HSE06 on r2SCAN geometries run on low-density non-crystalline InGaZnO4 (mass density 5.24 g/cm³), O atom (bonded to 2 In and 1 Zn; 3.61 Å from the defect) at an O vacancy with one H 2.8 Å away (charge -1; as H on metal; the missing O was bonded to 2 Ga and 2 Zn; the metals nearest to the vacant site are Ga at 1.5 Å, Ga at 1.6 Å, Zn at 2.5 Å, Zn at 2.8 Å and Ga at 3.6 Å) (remark: such values missed their lab check; a learned potential made the glass; metals trap two of the electrons, and in HSE06 such forms are almost never as stable as charge +1) finished: ¹⁷O quadrupolar coupling constant C_Q = 3.40 MHz
harmonic transition-state theory on optB88-vdW//rev-vdW-DF2 run on reaction SiH4* + F* -> SiH3* + HF* on silicon-terminated Mo3Si(110) precovered with 17.7 F/nm², 1.35 nm² of surface per periodic cell (remark: the same calculation in rev-vdW-DF2 missed its lab check on clean surfaces' barriers; the surface itself rearranges; the layer rearranges into a higher form than its reference, and a lower one may exist; only an estimate, as no saddle converged) finished: base-10 logarithm of the per-site reverse rate constant in s⁻¹ at 300 °C and unit coverages = 2.0
DFT (r2SCAN) run on Mo (Im-3m), Si-F pair (Si on Mo's site and F off-centre on a vacant Mo site), 108-site supercell, 3.28 Å apart, on lattice sites 3.15 Å apart, sharing 2 host neighbours, F beside 5 Mo finished: relaxation volume change ΔV_rel on pairing = 0.0 Å³, maximum host-atom displacement = 0.08 Å, net Bader charge of silicon = -0.59 e, nearest Si–Mo separation = 2.70 Å, off-center displacement of Si = 0.06 Å, net Bader charge of fluorine = -0.79 e
DFT (r2SCAN) run on Ce-substituted Zn2SnO4 (P4122) (3.12% Zn-site substitution, [Ce] = 7.7×10²⁰ cm⁻³), periodically repeated neutral dopants, site with 4 O neighbors, r2SCAN lattice constants of the pristine host, no SOC (remark: not checked against measurements; the relaxation didn't fully converge) finished: relative band velocity at EF (doped/undoped, with the dopant-array band-folding correction) = 0.98, spectral weight of the unfolded band at the Fermi surface = 95 %, Ce-projected weight of the band at EF = 1.4 %, pre-doping band weight on the replaced atom at EF = 1.0 %
r2SCAN+rVV10 run on hydroxylated α-Al2O3(0001), with 15.3 bridging OH per nm², surface O atom (bonded to H and 2 Al, and to La of the adsorbate; donating 2 H bonds to O; 0.1 Å above the adsorbate-free surface's top heavy atom) beside intact adsorbed LaCp3, coverage 0.73 per nm² finished: internuclear distance of the oxygen-hydrogen bond = 0.98 Å, length of the shortest oxygen–aluminum bond = 1.86 Å, max. O-Al bond distance = 2.05 Å, interatomic distance of the O-La bond (substrate to adsorbate) = 3.05 Å, d_min(H···O) as H-bond donor = 2.10 Å
optB86b-vdW run on a bilayer of GaSe-type Ga2SeTe (Se-Ga-Ga-Te from the bottom) sliding from AbbA BaaB to AbbA CbbC stacking, sites lettered from the bottom, anions in capitals (remark: not checked against measurements; sensitive to the choice of valence shells) finished: interlayer binding energy (in AbbA CbbC stacking) = 18.79 meV/Å², activation energy for sliding out of the AbbA CbbC stacking = 19.71 meV per unit cell, sliding barrier per area (out of AbbA CbbC stacking) = 1.470 meV/Å², ΔEs per unit cell, starting from AbbA BaaB stacking = 14.76 meV per unit cell, peak interlayer shear stress (out of AbbA CbbC stacking) = 326 MPa
r2SCAN+rVV10 run on capacitor at V = 0 (film: wurtzite Al0.86Sc0.14N (0001), both electrodes: VN (111) with V termination), ordered-alloy slab of 8 cation planes, minority cations forming zigzag chains, NaCl-structure VN strained to fit the slab, abrupt single-domain approximation, interface where the polarization points into the slab (remark: not checked against measurements) finished: area-normalised count of contacts from film scandium to electrode vanadium = 6.6 per nm², smallest interatomic separation between film-side Sc and electrode-side V = 2.71 Å, average contact length d_avg from scandium in the film to vanadium in the electrode = 3.03 Å
HSE06 on r2SCAN+rVV10 geometries run on wurtzite GaN with Ca on 16.7% of the cation sites and Si on 16.7% of the cation sites, (0001) film at +2% biaxial strain, one quasi-random Ga32Ca8Si8N48 cell, lowest unconstrained path found for polarization reversal in 48 formula units (remark: not checked against measurements) finished: ΔEsw (switching barrier) = 75.7 meV per formula unit
DFT (r2SCAN) run on non-crystalline In–Ga–Zn oxide with [In]:[Ga]:[Zn] = 4:1:1, In atom (bonded to 5 O; to 6 O without the defect; 2.51 Å from the defect) at an O vacancy holding one H (charge +1; as H on metal; the missing O was bonded to 3 In; nearest metals In at 2.1 Å, In at 2.3 Å, In at 2.5 Å, In at 3.1 Å and In at 3.2 Å) (remark: not checked against measurements; a learned potential made the glass; without the cell's charged background, about 0.2 eV higher per unit of positive charge; with the core hole its sign may differ) finished: initial-state contribution to the In 1s binding energy shift from the average over In atoms in the defect-free film = -0.17 eV, initial-state indium 1s core-electron binding energy minus that of the same atom without the defect = 0.42 eV
r2SCAN with HSE06 band edges run on cubic Zn3MgSe4 (P-43m), substitutional Ni on the Mg site, ordered compound, μi set to the pure elements (remark: not checked against measurements) finished: formation energy with the Fermi level at midgap = 2.64 eV, preferred defect charge q with the electron chemical potential at mid-gap = 0.00 e
DFT (r2SCAN) run on hexagonal MoP (P-6m2), Ti diffusing by the vacancy mechanism, on the Mo sublattice, in a pair with one Mo vacancy (remark: not checked against measurements; a structure wasn't relaxed in its final electronic state) finished: solute–vacancy binding energy (positive = attractive) = 0.02 eV
HISS + transition-state theory with a kT/h prefactor run on oxygen vacancy near the interface of (0001)-oriented GaN with Al2SiO5, 5.0 Å into the amorphous Al2SiO5 from interface 1, the Ga face, (0001), of GaN against Al2SiO5, total charge 0, reaction: the O vacancy + H2 → 2 H on its cations (remark: one path at one site in one model; may include a change elsewhere in the stack; not checked against measurements) finished: lg(kf/s⁻¹), ZPE-corrected, at 125 °C = -11.8, lg(kf/s⁻¹), ZPE-corrected, at 400 °C = -1.5, log10 of the ZPE-corrected reverse rate constant in s⁻¹ at 125 °C = -20.1, log10 of the ZPE-corrected reverse rate constant in s⁻¹ at 400 °C = -6.4
r2SCAN + transition-state theory with a kT/h prefactor run on an O vacancy near the interface of HfO2 on GaAs(110), 0.0 Å into the GaAs from interface 1, the upper (110) face of GaAs against HfO2, total charge +1, reaction: H in the O vacancy → the vacancy + H on a nearby anion (remark: one path at one site in one model; not checked against measurements) finished: lg(kf/s⁻¹), ZPE-corrected, at 125 °C = -5.7, lg(kf/s⁻¹), ZPE-corrected, at 400 °C = 2.1, log10 of the ZPE-corrected reverse rate constant in s⁻¹ at 125 °C = 8.2, log10 of the ZPE-corrected reverse rate constant in s⁻¹ at 400 °C = 10.3
B3LYP-D4/C-PCM run on first transition state in the aqueous cleavage of the Si-N bond of Si(NH2)(OH)2-NHSiH3 (a cluster model of silicon nitride) by F⁻ with NH4⁺, 3 further explicit waters, etchant at 1 mol/L, its parts already together, associative path; at this point: Si-F forms finished: Si–N(leaving group) distance = 1.720 Å, imaginary frequency (absolute value) = 124 cm^-1, forming Si–F bond distance = 2.312 Å, forming bond–leaving group bond angle = 79 deg
DFT (r2SCAN) run on F interstitial at the Al-terminated θ-CuAl2(001)–Ta-terminated WC-type TaN(0001) coincidence interphase boundary, 1 solute per 1.08 nm², 3:15 surface unit cell match, twist angle 15°, TaN strain 0.1% and -3.7% (remark: this method missed its lab check; an idealized interface, with no sites tried inside the TaN; the host has moments that may be an artifact; the conductor would break within itself first; the fracture surfaces are metastable) finished: Rice-Wang ΔW_sep per solute, solute retained on the cleaved TaN surface (< 0 embrittling) = -1.27 eV, change in ideal work of separation per unit area on solute segregation, solute remaining on the TaN surface = -0.19 J/m²
optB86b-vdW on r2SCAN geometries run on hexagonal AlTi2N (P63/mmc), substitutional Re on the Ti site (remark: not checked against measurements) finished: solution energy of Re relative to bulk Re and bulk Ti = 2.29 eV
DFT (r2SCAN) run on gallium zinc oxide (amorphous, 1 Ga per 2 Zn), O atom (bonded to 2 Ga and 1 Zn; 3.37 Å from the defect) at an O vacancy holding two H (charge +2; as one H on metal and a hydroxyl; the missing O was bonded to 2 Ga and 1 Zn; nearest metals Ga at 1.9 Å, Ga at 1.9 Å, Ga at 2.9 Å, Zn at 3.0 Å and Zn at 3.3 Å) (remark: such values missed their lab check; a learned potential made the glass) finished: ¹⁷O quadrupolar coupling constant C_Q = 4.89 MHz, electric field gradient asymmetry parameter = 0.81
r2SCAN+rVV10 run on 1L-HfSe2 on polar 1L-In2S3 (α-In2Se3 type), 1×1 top layer, 1×1 polar bottom layer strained to fit, its intrinsic dipole pointing to HfSe2 above its fourfold side (remark: not checked against measurements) finished: electrostatic potential difference (top vacuum minus bottom vacuum) = 1.679 V
HSE06 ΔSCF on r2SCAN+rVV10 geometries run on bare, unpassivated (-111) surface of the monoclinic polymorph of HfO2, N atom (in C6H18N3Sn; bonded to 2 C and Sn, and to Hf of the surface; one of 2 alike) of the adsorbed product of the step Sn(NMe2)4 → Sn(NMe2)3* + NMe2*, surface coverage 0.76 nm⁻² (remark: its lab check passed, but had no case like this; the product may have lower forms) finished: N 1s core-level binding energy (CLBE, from the surface's pre-adsorption vacuum level, aligned to one measured peak) = 404.12 eV
ωB97M-V//r2SCAN+rVV10 run on fluorinated monoclinic HfO2(-111), with 18.3 F per nm², reaction Hf* + 4 F* + 2 PMe3(g) → Hf vacancy + HfF4(PMe3)2(g) at a top Hf atom (originally bonded to 6 F; already out on the surface, 6.3 Å from its lattice site), in a rebuilt form of the surface, 1.31 nm² cell (remark: not checked against measurements; the surface has many rebuilt forms, and lower ones may exist; the surface is metastable, as it has a lower form) finished: ΔE_overall per atom removed = 0.90 eV
DFT (r2SCAN) run on hexagonal NbN (P-6m2), Ta at an interstitial site (remark: not checked against measurements; the whole cell distorts, so it may depend on the cell's size; it pushes an atom of Nb off its site) finished: E_sol(Ta) vs. bulk Ta = 11.34 eV
RPBE run on Cl diffusion along the coincidence interface of Rh(111) with N-terminated WC-type TaN(0001), matched at 16:13 surface cells, rotated by 13.9°, TaN strained by 1.5% and 1.5% (remark: the same calculation in r2SCAN missed its lab check; an idealized interface) finished: migration energy of the Cl–vacancy pair on Rh sites along [-101] = 1.70 eV, migration energy of the Cl–vacancy pair on Rh sites along [1-21] = 1.70 eV
HSE06 on r2SCAN geometries run on an extra Ag atom in organosilicate glass (SiCOH) with one methyl group to three Si, charge +1, Fermi level at mid-gap, mean over cells' lowest sites (remark: not checked against measurements; the glass is a bond-switching model) finished: E_sol vs. isolated Ag atom = -0.67 eV
DFT (r2SCAN) run on N on O's site near the interface of amorphous HfO2 on amorphous InGa3Zn2O8, 1.9 Å into the amorphous HfO2 from interface 1, at a site bonded to 3 Hf + 1 Zn (remark: one site in one model; includes a wider rearrangement of the stack; not converged with the cell's size; the same calculation in HSE06 missed its lab check) finished: effective electron correlation energy, U_eff, of the defect in charge state +4 = 1.10 eV, effective electron correlation energy, U_eff, of the defect in charge state +3 = 0.14 eV, effective electron correlation energy, U_eff, of the defect in charge state +2 = -0.99 eV
r2SCAN on r2SCAN+rVV10 geometries run on amorphous Al2SiO5, reaction Si-O + H2 → Si-H + H-O of one molecule with one Si-O bond, at one 1.61 Å bond picked for a low product, with the attacked Si bonded to 4 O, and the leaving O to 1 Si and 1 Al at an angle of 113° to the bond (remark: barely checked against measurements; a learned potential made the glass; other bonds change too; probably about 0.2 eV too low, to judge by coupled cluster on molecules; the search is unsure in glasses with a metal; the highest of 2 saddles) finished: energy of the transition state with respect to the separated reactants (free molecule and glass) = 1.78 eV, ΔE‡ relative to the molecule's lowest minimum beside the bond = 1.85 eV
TASK run on Sn on Si's site near the interface of SiO2 on Si0.75Ge0.25(001) strained to Si, site in the amorphous SiO2 film, 1.1 Å off interface 1, CN = 4 (O) (remark: one site in one model; the same calculation in HSE06 missed its lab check) finished: effective electron correlation energy, U_eff, of the defect in charge state -1 = -1.09 eV
DFT (r2SCAN) run on c-In2O3, substitutional N on the O site paired with substitutional Zr on the In site, charge state 0, C1 symmetry finished: d(N–Zr) at the defect = 2.069 Å, net μ_spin = 0 Bohr magnetons
DFT (r2SCAN) run on gallium zinc oxide (amorphous, 1 Ga per 5 Zn), Zn atom (bonded to 4 O; 3.77 Å from the defect) at interstitial H (charge +1; as a hydroxyl; nearest metals Zn at 2.5 Å, Ga at 2.5 Å, Zn at 2.5 Å, Zn at 2.6 Å and Zn at 2.7 Å) (remark: not checked against measurements; a learned potential made the glass; without the cell's charged background, about 0.2 eV higher per unit of positive charge; with the core hole its sign may differ) finished: initial-state contribution to the Zn 1s binding energy shift from the average over Zn atoms in the defect-free film = 0.28 eV, initial-state zinc 1s core-electron binding energy minus that of the same atom without the defect = -0.01 eV
rev-vdW-DF2 run on the reaction Ru(CH3)Cp(CO)2* → Ru(CH3)Cp(CO)* + CO* on Ru(0001) precovered with 6.3 CH3 per nm², 1.59 nm² cell (remark: this method missed its lab check on clean surfaces' barriers; the layer rearranges into a higher form than its reference, and a lower one may exist; the search may have missed a lower arrangement of the layer; any barrier to entering the layer is left out) finished: ETS relative to the gas-phase reactant = -0.91 eV
r2SCAN ΔSCF on r2SCAN+rVV10 geometries run on hydroxylated rutile SnO2(110), with 4.7 terminal OH and 4.7 bridging OH per nm², O atom (in CHO2; bonded to C; accepting an H bond from O) of the adsorbed product of the step OH* + HCOOH → O2CH* + H2O, coverage 0.78 per nm² (remark: its lab check passed, but had no case like this; the product may have lower forms) finished: O 1s core-level binding energy (CLBE, from the surface's pre-adsorption vacuum level, aligned to one measured peak) = 537.30 eV, O 1s binding energy shift relative to the substrate peak = 1.30 eV, O 1s BE shift from the substrate line (initial-state part only) = -0.12 eV, core-hole screening contribution to the O 1s BE shift relative to the substrate signal = 1.42 eV
r2SCAN on HSE06 geometries run on α-quartz SiO2 (P3221), substitutional C on the Si site paired with substitutional Hf on the Si site, charge +1, spin 1/2, about C1 symmetry, nucleus: Hf with 4 O at 1.89 to 2.04 Å, part of the defect, 2.94 Å from the atom with the most spin (remark: the isotropic part lacks core polarization) finished: isotropic component of the ¹⁷⁷Hf hyperfine tensor = -0.93 MHz, ¹⁷⁷Hf anisotropic hyperfine parameter b (A∥ = a + 2b) = -0.16 MHz
DFT (r2SCAN) run on indium gallium oxide (amorphous, 2 In per 1 Ga), In atom (bonded to 6 O; 3.63 Å from the defect) at an O vacancy (charge +2; the missing O was bonded to 2 In and 1 Ga; nearest metals Ga at 1.9 Å, In at 2.5 Å, In at 2.8 Å, In at 3.2 Å and In at 3.6 Å) (remark: not checked against measurements; a learned potential made the glass; includes a lasting rearrangement of the glass; without the cell's charged background, about 0.2 eV higher per unit of positive charge; with the core hole its sign may differ) finished: initial-state contribution to the In 1s binding energy shift from the average over In atoms in the defect-free film = -0.70 eV, initial-state indium 1s core-electron binding energy minus that of the same atom without the defect = -0.16 eV